| compound | symmetry | system | theory | result | measured |
|---|---|---|---|---|---|
| hexagonal Zr₅FeSb₃ | P6₃/mcm | - | DFT (r2SCAN) | net magnetic moment 0.00 μB per atom | - |
| triclinic Bi₂₅O₂₄Cl₂₇ | P1 | no spin | r²SCAN+rVV10 | density 6.54 g/cm³; cohesive energy 3.67 eV/atom | - |
| LiIr2O3(OH)3 | Cm | - | r²SCAN+D4 | calculated least direct gap 0.49 eV | - |
| tetragonal copper(I) tetrathiophosphate (Cu₃PS₄) | I4̄2m | - | HSEsol | calculated band gap 2.34 eV | - |
| rhombohedral scandium triiodide (ScI₃) | R3̄ | - | r²SCAN+rVV10 | density 4.66 g/cm³; cohesive energy 3.58 eV/atom | density = 4.7 g/cm³, cohesive energy = 3.23 eV per atom (heats of formation) |
| Ta4VB4 | Cmmm | - | DFT (PBE) | density 13.03 g/cm³; energy above competing phases 39 meV/atom; cohesive energy 7.74 eV/atom; states at Fermi level 0.26 per eV per atom | - |
| triclinic NSF | P1 | - | r²SCAN+D4 | volume 17.8 Å³ per atom | - |
| VO | C2/m | - | hybrid DFT (HSE06) | calculated least direct gap 3.41 eV; density 5.64 g/cm³ | VO (rock-salt, Fm-3m): density = 5.758 g/cm³ (287 K) |
| scheelite-type PbWO4 | I41/a | - | DFT (r2SCAN) | shear modulus 26 GPa; Young's modulus 71 GPa | - |
| cubic NiZnGe | F4̄3m | compare: mixture | DFT-LDA | volume in LDA 13.96 Å³ per atom; formation energy in LDA -0.219 eV per atom | - |
| rhombohedral BaBi₂F₈ | R3̄m | - | DFT (PBE) | formation energy -2.75 eV per atom | - |
| hexagonal Ca₅Pd₃O₁₂ | P6̄2m | - | DFT (PBEsol) | net magnetic moment 0.08 μB per atom | - |